Formula & Space group & Case & Method & Remark & Result & observed \\
\hline
tetragonal AsIn2Sb & P-4m2 & Fe in an interstitial position (Fe_i) & the study of a defect (r2SCAN+rVV10, against HSE06's band edges) & - & mid-gap defect formation energy in the most favourable chemical-potential limit 1.68 eV; formation energy of the interstitial with the Fermi level at midgap, referenced to the pure element 1.68 eV & - \\
cubic BaInNbO6Sr & F-43m & - & r²SCAN & - & ΔHf -2.89 eV/atom & - \\
SrPt3Cu2 & P6/mmm & - & r²SCAN & - & density ρ 12.72 g/cc; E_hull (compound itself excluded from the hull) -21 meV per atom; cohesion energy 5.02 eV/atom; D(EF) 0.45 per eV per atom & - \\
tetragonal BeTe2Zn & P-4m2 & - & HSE06 & - & total magnetic moment per atom 0.00 μ_B/atom & - \\
monoclinic Dy2Rh3Si5 & C2/c & - & r²SCAN & 4f levels left out & calculated E_gap 0.00 eV & - \\
RbAg3S2 & C2/m & - & r²SCAN & - & total magnetic moment per atom 0.00 μ_B/atom & - \\
Cu3AsTe4 & I-42m & neutral Te vacancy, Te-rich & r2SCAN+rVV10 & - & E_f 1.47 eV & - \\
orthorhombic BiS3Sb & Pnma & - & HSE06 & - & calculated Eg^dir 1.78 eV & - \\
orthorhombic Au2GaSr & Pnma & neutral missing Ga atom (v_Ga), Ga-rich & r²SCAN & - & E_f 1.28 eV & - \\
Mg & P4132 & (110) surface & r2SCAN+rVV10 & - & specific surface energy 0.80 J m⁻² & Mg (P63/mmc): mean surface energy = 0.79 J/m² \\
W2Al & I4/mcm & no spin & r²SCAN & - & density ρ 14.34 g/cc; cohesion energy 6.34 eV/atom; D(EF) 0.453 per eV per atom & - \\
tetragonal InNaTe2 & I-42d & - & r²SCAN & - & total magnetic moment per atom 0.00 μ_B/atom & - \\